DFT results

compound	symmetry	functional	mean atomic volume [Å³ per atom]
PdIn	Pm-3m	GGA-PBEsol	17.1
C2SiW	P-4m2	GGA-PBEsol	11.7